DFT results

We ran PBE+U on Pb3Mn2Si4O14 (space group P321) and found that its ΔE$_{f}$ is -2.43 eV atom⁻¹.
We ran PBEsol on RuCoNiSi$_{6}$ (space group Imm2) and found that its ΔE$_{f}$ is -0.47 eV atom⁻¹.
We ran PBEsol on LiBaAs (space group P$\bar{6}$m2) and found that its ΔE$_{f}$ is -0.94 eV atom⁻¹.
When TaMoC$_{2}$ (space group P4/mmm) is calculated with PBEsol, the ΔE$_{f}$ is -0.29 eV atom⁻¹.